DFT results

- beta-tin (space group I4$_1$/amd), (100) slab, 17.8 Å thick film: DFT-PBE surface energy 0.38 J/m2 [observed: Sn (I41/amd): mean surface energy = 0.685 J/m² (in Sn vapour, wire stretching)]
- tellurium (Te) (space group Pm$\bar{3}$m), (001) slab, 12.8 Å thick film: DFT-r2SCAN surface energy 0.16 J/m2
- CuInO2 (space group R3m), (11-20) surface, 5.2 Å film: DFT-PBE surface energy 0.67 J/m2
- scheelite-type yttrium orthovanadate, (001) slab, 11.1 Å thick film: DFT-PBE (remark: doubtful: it includes the strain energy of another functional's geometry) surface energy 0.71 J/m2
- CoCuAl$_3$ (space group P3m1), (11$\bar{2}$0) slab, 8.1 Å thick film: MACE-MPA-0 (machine-learned potential) surface energy 1.48 J/m2
- InGaAlP$_3$ (space group C222$_1$), (110) slab, 5.3 Å thick film: SevenNet-l3i5 (machine-learned potential) surface energy 0.76 J/m2
- Ge2BiSbTe5 (space group Cm), (010) surface, 12.1 Å film: DFT-r2SCAN surface energy 0.12 J/m2
- titanium monoselenide (TiSe) (space group Pnma), (001) slab, 9.3 Å thick film: PET-OMat-S (machine-learned potential) surface energy 0.82 J/m2